Formula, System, Method, Remark, Result
CH3OH* dissociation to CH2OH* and H* on the Rh(211) surface with 1.7 preadsorbed EtCp ligands per nm², 1.78 nm² of surface per periodic cell, harmonic transition-state theory on r2SCAN+rVV10//rev-vdW-DF2, the same calculation in rev-vdW-DF2 missed its lab check on clean surfaces' barriers; any barrier to entering the layer is left out; the slab's lower magnetic state isn't used, "common logarithm of the reaction probability per surface collision from the gas phase at 300 °C, layer blocking not included -0.2"
reaction Ru(Me-amd)2(CO)2* → Ru(Me-amd)2(CO)* + CO* on Ru(0001) precovered with 4.4 C2H5 per nm², "1.59 nm² cell, Me-amd: N,N'-dimethylacetamidinate", harmonic transition-state theory on r2SCAN+rVV10//rev-vdW-DF2, "the same calculation in rev-vdW-DF2 missed its lab check on clean surfaces' barriers; the barrier may be too high, as the path starts above the reactants' lowest state; the layer rearranges into a higher form than its reference, and a lower one may exist; the search may have missed a lower arrangement of the layer; may be too fast, as any rise to the separated fragments isn't counted", "common logarithm of the reaction probability per surface collision from the gas phase at 300 °C, layer blocking not included 0.0"
SiH3N(CH3)2* → N(CH3)2* + SiH3* on Si-terminated NbSi2(10-12) with 7.8 CH3 nm⁻² preadsorbed, 1.53 nm² of surface per periodic cell, harmonic transition-state theory on RPBE//rev-vdW-DF2, "the saddle has no imaginary mode on a rigid slab; the surface itself rearranges; the layer rearranges into a higher form than its reference, and a lower one may exist; may include a further rebuilding of the surface; may be too fast, as any rise to the separated fragments isn't counted", "common logarithm of the reaction probability per surface collision from the gas phase at 300 °C, layer blocking not included -32.2"
Al(C2H5)3* → Al(C2H5)2* + C2H5* on N(CH3)2-precovered (3.4 nm⁻²) Al/Sc-terminated Al3Sc(111), 1.16 nm² of surface per periodic cell, harmonic transition-state theory on r2SCAN+rVV10//rev-vdW-DF2, "the same calculation in rev-vdW-DF2 missed its lab check on clean surfaces' barriers; the layer rearranges into a higher form than its reference, and a lower one may exist; any barrier to entering the layer is left out; may be too fast, as any rise to the separated fragments isn't counted", "common logarithm of the reaction probability per surface collision from the gas phase at 300 °C, layer blocking not included -9.3"
decomposition of surface-bound SiHCl3 to surface-bound SiHCl2 and Cl on Si-terminated IrSi(011) (b < a < c) bearing an Ir precoverage of 19.1 per nm², 1.57 nm² of surface per periodic cell, harmonic transition-state theory on optB88-vdW//rev-vdW-DF2, the same calculation in rev-vdW-DF2 missed its lab check on clean surfaces' barriers; the surface itself rearranges; the saddle is mainly another motion than the bond's breaking, "log10 γ at 300 °C, γ = reaction probability per gas-surface collision -0.6"
reaction Ni(CH2CHCH2)(Cp)* → Ni(cyclo[CCHCHCHCH])(CH2CHCH2)* + H* on Al/Ni-terminated NiAl(110) precovered with 5.3 CH3 per nm², 0.94 nm² of surface per periodic cell, harmonic transition-state theory on RPBE//rev-vdW-DF2, "may be too fast, as any rise to the separated fragments isn't counted", "common logarithm of the reaction probability per surface collision from the gas phase at 300 °C, layer blocking not included -19.9"
reaction NiCp(NO)* → Ni(NO)* + (Cp)* on Ni-terminated δ-Ni2Si(100) (axes b < a < c) precovered with 3.8 Cl per nm², 1.05 nm² of surface per periodic cell, harmonic transition-state theory on r2SCAN+rVV10//rev-vdW-DF2, "the same calculation in rev-vdW-DF2 missed its lab check on clean surfaces' barriers; the barrier may be too high, as the path starts above the reactants' lowest state; the layer rearranges into a higher form than its reference, and a lower one may exist; may be too fast, as any rise to the separated fragments isn't counted", "common logarithm of the reaction probability per surface collision from the gas phase at 300 °C, layer blocking not included 0.0"
reaction Zn(C2H5)2* → Zn(C2H5)* + C2H5* on Ir(111) precovered with 1.9 hfac per nm², "1.61 nm² cell, hfac: hexafluoroacetylacetonate", harmonic transition-state theory on RPBE//rev-vdW-DF2, "may be too fast, as any rise to the separated fragments isn't counted; further bonds break past the saddle", "common logarithm of the reaction probability per surface collision from the gas phase at 300 °C, layer blocking not included -15.2"